{"compound": "Sr2InSbTe5", "space_group": "Cmc21", "method": "r2SCAN+rVV10", "closest In–Te contact distance [Å]": 2.74, "closest Sb–Te contact distance [Å]": 2.87, "closest Sr–Te contact distance [Å]": 3.35}
{"compound": "TiPd2Au2", "space_group": "C2/m", "method": "r2SCAN meta-GGA", "plasma frequency ωp [eV]": 3.93, "RMS Fermi velocity [×10⁵ m/s]": 4.25, "ρ·λ [×10⁻¹⁶ Ω m²]": 14.1, "lowest free-carrier plasma energy [eV]": 3.70, "maximum Drude plasma frequency [eV]": 4.28, "ρ × λ (best axis) [×10⁻¹⁶ Ω m²]": 11.1}
{"compound": "CsF6NaW", "space_group": "#163", "method": "HSE06 hybrid DFT", "calculated minimum vertical gap between the valence and conduction bands [eV]": 2.08}
{"compound": "HfZrGa2", "space_group": "I41md", "method": "r2SCAN meta-GGA", "density of states at the Fermi level [per eV per atom]": 0.43}
{"compound": "Cu4TiZn", "space_group": "#216", "method": "r2SCAN meta-GGA", "mean Bader effective charge QB of Ti [e]": 1.43, "mean Bader effective charge QB of Cu [e]": -0.37, "mean Bader effective charge QB of Zn [e]": 0.03}
{"compound": "Co9TiV2", "space_group": "#123", "method": "r2SCAN meta-GGA", "V quadrupolar coupling magnitude [MHz]": 0.065, "highest V NQR frequency [MHz]": 0.014}
{"compound": "LiN4Sc2Ta", "space_group": "#42", "method": "r2SCAN+SOC", "spin splitting of the valence band [meV]": 0.00, "conduction-band spin splitting [meV]": 0.00, "SOC-induced spin-splitting parameter α (conduction band) [eV Å]": 0.08}
{"compound": "Ag4Ca3In", "space_group": "#123", "method": "r2SCAN meta-GGA", "plasma frequency ωp [eV]": 4.74, "RMS Fermi velocity [×10⁵ m/s]": 6.42, "ρ·λ [×10⁻¹⁶ Ω m²]": 14.8, "lowest free-carrier plasma energy [eV]": 4.49, "maximum Drude plasma frequency [eV]": 5.20, "ρ × λ (best axis) [×10⁻¹⁶ Ω m²]": 11.5}
{"compound": "Ag4BaLa", "space_group": "#47", "method": "r2SCAN meta-GGA", "density of states at the Fermi level [per eV per atom]": 0.79}
{"compound": "Hf3NiPt2Zn3", "space_group": "#189", "method": "r2SCAN meta-GGA", "Ni quadrupolar coupling magnitude [MHz]": 5.44, "highest Ni NQR frequency [MHz]": 2.72, "principal component of the electric field gradient at the zinc site [×10²¹ V/m²]": 0.84, "η of the EFG at Zn": 0.86, "Zn quadrupolar coupling magnitude [MHz]": 2.48, "highest Zn NQR frequency [MHz]": 0.670}
{"compound": "AsGaSc4Te2", "space_group": "#10", "method": "r2SCAN meta-GGA", "closest Sc–Ga contact distance [Å]": 2.71, "closest Sc–As contact distance [Å]": 2.73, "closest Sc–Te contact distance [Å]": 2.97}
{"compound": "Os2B3", "space_group": "P63/mmc", "method": "r2SCAN meta-GGA", "shortest B–B distance [Å]": 1.87, "closest Os–B contact distance [Å]": 2.20}
{"compound": "Mg3Pt2Sc3", "space_group": "#189", "method": "r2SCAN meta-GGA", "CIE L*": 83, "a* coordinate in CIELAB color space": 0.00, "b* coordinate in CIELAB colour space": 7, "C*ab": 7}
{"compound": "As6HfSc5", "space_group": "#12", "method": "r2SCAN meta-GGA", "mean Bader effective charge QB of Sc [e]": 1.66, "mean Bader effective charge QB of Hf [e]": 1.85, "mean Bader effective charge QB of As [e]": -1.69}
{"compound": "InSe5Y7", "space_group": "#63", "method": "r2SCAN+rVV10", "avg. Bader vol. (Y) [Å³]": 18.2, "avg. Bader vol. (In) [Å³]": 44.6, "avg. Bader vol. (Se) [Å³]": 31.3}
{"compound": "Gd2O14S2Te2Zn", "space_group": "#2", "system": "155Gd Mössbauer spectrum", "method": "r2SCAN meta-GGA", "Gd isomer shift relative to the SmPd3 source [mm/s]": 0.59, "signed quadrupole coupling constant (QCC) of Gd [mm/s]": -2.16, "principal component of the electric field gradient at the gadolinium site [×10²¹ V/m²]": -4.91, "η of the EFG at Gd": 0.73}
{"compound": "BrMnO2Ra", "space_group": "#63", "method": "r2SCAN+U shifted to the HSE06 gap", "absorption threshold for vertical transitions at α = 1 μm⁻¹ [eV]": 5.04, "calculated absorption onset relative to the band gap [eV]": 0.44, "absorption threshold for vertical transitions at α = 10 μm⁻¹ [eV]": 5.34, "α_dir(589 nm) [per μm]": 0.00, "ideal solar cell efficiency for a 0.5 μm thick absorber with direct absorption only [%]": 0.0}
{"compound": "SrCoNbO5", "space_group": "C2/c", "method": "r2SCAN+U", "electron density-of-states effective mass [m₀]": 8.3, "Nc at 300 K [cm^-3]": 6e+20, "energy separation to the next conduction band of the same spin [eV]": 0.00, "hole effective mass [m₀]": 5.9, "hole DOS effective mass [m₀]": 10, "effective density of states for holes at T = 300 K [cm^-3]": 7.9e+20}
{"compound": "C8H14N4OS", "space_group": "P-1", "method": "r2SCAN+rVV10", "VB1–VB2 splitting [eV]": 0.01}
{"compound": "Au4Ba3", "space_group": "#148", "method": "r2SCAN meta-GGA", "DOS at EF with SOC [per eV per atom]": 0.62}
{"compound": "CsGa3I8", "space_group": "#12", "method": "r2SCAN+rVV10", "average volume per atom [Å^3/atom]": 45.2}
{"compound": "CrF6NaV", "space_group": "#163", "method": "r2SCAN+U", "mean Bader effective charge QB of Na [e]": 0.92, "mean Bader effective charge QB of Cr [e]": 2.04, "mean Bader effective charge QB of V [e]": 1.63, "mean Bader effective charge QB of F [e]": -0.76}
{"compound": "AgI6Na5", "space_group": "#12", "method": "r2SCAN+rVV10", "Ag 4d PDOS per atom integrated over occupied states": 10, "band center ε_4d − E_VBM of occupied Ag states [eV]": -2.35, "I 5p PDOS per atom integrated over occupied states": 5.7, "band center ε_5p − E_VBM of occupied I states [eV]": -1.57}
{"compound": "Ca2LaNSb", "space_group": "#123", "method": "r2SCAN meta-GGA", "mean Bader effective charge QB of Ca [e]": 1.34, "mean Bader effective charge QB of La [e]": 1.40, "mean Bader effective charge QB of Sb [e]": -2.13, "mean Bader effective charge QB of N [e]": -1.96}
{"compound": "Ba2PtZn7", "space_group": "#115", "method": "r2SCAN meta-GGA", "reflectance at 450 nm [%]": 60, "reflectance at 550 nm [%]": 62, "reflectance at 633 nm [%]": 66, "reflectance at 650 nm [%]": 68}
{"compound": "Cs2O7Sb2Sc2", "space_group": "#164", "method": "r2SCAN meta-GGA", "effective mass of holes in the a–b plane [m₀]": 12, "mh* along c [m₀]": 3.5}
{"compound": "Al6CoGa2", "space_group": "#71", "method": "r2SCAN meta-GGA", "absorption cross section per unit volume of a small sphere in water from 400 to 700 nm [μm²/μm³]": 5.9, "absorption cross section per unit volume of a small sphere in water from 700 to 1350 nm [μm²/μm³]": 6.0}
{"compound": "BaLiMoN3", "space_group": "#63", "method": "r2SCAN meta-GGA", "electron density-of-states effective mass [m₀]": 0.54, "Nc at 300 K [cm^-3]": 1e+19, "spacing of the two lowest CBs [eV]": 1.52, "hole effective mass [m₀]": 0.82, "hole DOS effective mass [m₀]": 2.0, "effective density of states for holes at T = 300 K [cm^-3]": 7.2e+19}
{"compound": "BrCl3Nb", "space_group": "#12", "method": "r2SCAN+rVV10", "C11 [GPa]": 29.4, "C12 [GPa]": 8.1, "C13 [GPa]": 4.2, "C22 [GPa]": 88.7, "C23 [GPa]": 8.7, "C33 [GPa]": 29.8}
{"compound": "Ca5In4Mg", "space_group": "#123", "method": "r2SCAN meta-GGA", "reflectance at 450 nm [%]": 57, "reflectance at 550 nm [%]": 58, "reflectance at 633 nm [%]": 60, "reflectance at 650 nm [%]": 61}
{"compound": "C12H14CdN4O6", "space_group": "#2", "method": "r2SCAN+rVV10", "mean Bader effective charge QB of Cd [e]": 1.38, "mean Bader effective charge QB of C [e]": 0.66, "mean Bader effective charge QB of O [e]": -1.26, "mean Bader effective charge QB of N [e]": -1.30, "mean Bader effective charge QB of H [e]": 0.25}
{"compound": "CePdGeH", "space_group": "P4/nmm", "method": "r2SCAN meta-GGA", "worst-axis ρ0λ [×10⁻¹⁶ Ω m²]": 29.6}